Calculated properties

Ba2Cu3P4 (Ibam), holes | HSE06 with spin–orbit coupling | Seebeck coefficient at 900 K (doping 1e+18 per cm³) -3 μV/K | Seebeck coefficient at 900 K (doping 1e+19 per cm³) -3 μV/K | Seebeck coefficient at 900 K (doping 1e+20 per cm³) -4 μV/K | Seebeck coefficient at 900 K (doping 1e+21 per cm³) -13 μV/K